DFT results

Compound	System	Theory	Remark	Result
shorted FeCAP made of (111)-oriented Pca21 HfO2 and Ru(0001) electrodes	10 cation planes thick, hcp Ru strained to fit the film, abrupt single-domain model, polarization counted from cubic fluorite, planes counted from the interface that the polarization points away from	r2SCAN+rVV10	not checked against measurements	out-of-plane polar cation-anion offset in cation plane 7 0.17 Å; out-of-plane polar cation-anion offset in cation plane 8 0.18 Å; out-of-plane polar cation-anion offset in cation plane 9 0.17 Å; out-of-plane polar cation-anion offset in cation plane 10 0.22 Å
a shorted capacitor of wurtzite Al0.67Sc0.33N (0001) between Ni(111) electrodes	8 cation planes thick, ordered alloy with zigzag chains of the rarer cation, fcc Ni strained to fit the film, abrupt single-domain model, planes counted from the interface that the polarization points away from	r2SCAN+rVV10	not checked against measurements	out-of-plane polar cation-anion offset in cation plane 7 0.50 Å; out-of-plane polar cation-anion offset in cation plane 8 0.55 Å
Fe(001)/P4mm-BaTiO3(001)/Fe(001) junction in short circuit	16 cation planes thick, ending in TiO2 below and BaO above, bcc Fe strained to fit the film, abrupt single-domain model, polarized away from the top interface, planes counted from the interface that the polarization points away from	r2SCAN+rVV10	not checked against measurements	out-of-plane polar cation-anion offset in cation plane 7 0.12 Å; out-of-plane polar cation-anion offset in cation plane 8 0.13 Å; out-of-plane polar cation-anion offset in cation plane 9 0.11 Å; out-of-plane polar cation-anion offset in cation plane 10 0.13 Å; out-of-plane polar cation-anion offset in cation plane 11 0.11 Å; out-of-plane polar cation-anion offset in cation plane 12 0.12 Å
a shorted capacitor of wurtzite Al0.67Sc0.33N (0001) between Ti-ended TiN(111) electrodes	8 cation planes thick, ordered alloy with zigzag chains of the rarer cation, rock-salt TiN strained to fit the film, single domain, with Al in place of the metal of the electrode's first plane at its top interface, polarized away from the top interface, planes counted from the interface that the polarization points away from	r2SCAN+rVV10	not checked against measurements; the electrode is strained by up to 5.6%; an interface reacted	out-of-plane polar cation-anion offset in cation plane 7 0.52 Å; out-of-plane polar cation-anion offset in cation plane 8 0.56 Å
(0001)-oriented wurtzite Al0.67Sc0.33N between shorted (110)-oriented molybdenum electrodes	8 cation planes thick, ordered alloy with zigzag chains of the rarer cation, bcc Mo strained to fit the film, abrupt single-domain model, polarized from bottom to top, with one N vacancy in the layer of cation plane 3 from the bottom, one per 83 Å², neutral cell, planes counted from the interface that the polarization points away from	r2SCAN+rVV10	not checked against measurements	out-of-plane polar cation-anion offset in cation plane 7 0.53 Å; out-of-plane polar cation-anion offset in cation plane 8 0.56 Å
wurtzite-type AlN(0001) capacitor with O-terminated IrO2(101) electrodes at zero bias	8 cation planes thick, rutile IrO2 strained to fit the film, single domain, polarized from bottom to top, with one N vacancy in the outermost layer at the bottom interface, one per 50 Å², neutral cell, planes counted from the interface that the polarization points away from	r2SCAN+rVV10	not checked against measurements; an electrode reconstructed	out-of-plane polar cation-anion offset in cation plane 7 0.59 Å; out-of-plane polar cation-anion offset in cation plane 8 0.59 Å